{"compound": "DyCoSi", "space_group": "Pnma", "system": "(100) surface plane, 3.5 Å film", "method": "PBE", "calculated bandgap [eV]": 0.00}
{"compound": "GaAlO3", "space_group": "R-3", "system": "(11-20) surface plane, 9.9 Å film", "method": "HSE06@PBE", "electron affinity (EA) [eV]": 4.53}
{"compound": "Co3Ru", "space_group": "P6_3/mmc", "system": "Pd_Ru, 1 in 6", "method": "PBEsol", "unit-cell parameter a [angstrom]": 5.028, "c [angstrom]": 4.010, "average nearest-neighbor distance at the 12-coordinate dopant site [angstrom]": 2.526, "volumetric strain based on volume per atom [%]": 0.868}
{"compound": "KO3Br", "space_group": "R3m", "system": "(11-20) surface plane, 14.8 Å film", "method": "r2SCAN", "surface energy [J m⁻²]": 0.20}